Computed values

[r2SCAN meta-GGA] β-Si3N4 [P6_3/m], N_i, q = +1, N site (3 × Si, 1.73 Å) (remark: such values missed their lab check): initial-state N 1s binding-energy shift from the perfect crystal (mean over 2 atoms 2.9 Å from the defect's centre) = 0.79 eV, initial-state N 1s binding-energy shift from the perfect crystal (one atom 3.3 Å from the defect's centre, the lower in value of 2 sorts there) = 0.12 eV, initial-state N 1s binding-energy shift from the perfect crystal (one atom 3.3 Å from the defect's centre, the higher in value of 2 sorts there) = 0.84 eV, initial-state N 1s binding-energy shift from the perfect crystal (mean over 2 atoms 3.6 Å from the defect's centre) = 0.85 eV